First-principles data

the reaction (CH3)3CNH2* → (CH3)3CNH* + H* on Mo(110) precovered with 10.7 F per nm² (1.12 nm² cell) was studied in harmonic transition-state theory on optB88-vdW//rev-vdW-DF2 (remark: the same calculation in rev-vdW-DF2 missed its lab check on clean surfaces' barriers; the layer has a lower arrangement that the search missed; the layer rearranges into a higher form than its reference, and a lower one may exist; any barrier to entering the layer is left out; may be too fast, as any rise to the separated fragments isn't counted), where its log10 of the reactive sticking coefficient at 300 °C, neglecting site blocking by the layer equals -0.1.
the loss of one H atom from adsorbed HCHO to the Ru(0001) surface, leaving HCO* and H*, at a CH3 precoverage of 5.9 per nm² (1.02 nm² cell) was studied in harmonic transition-state theory on rev-vdW-DF2 (remark: this method missed its lab check on clean surfaces' barriers; any barrier to entering the layer is left out), where its log10 of the reactive sticking coefficient at 300 °C, neglecting site blocking by the layer equals 0.0.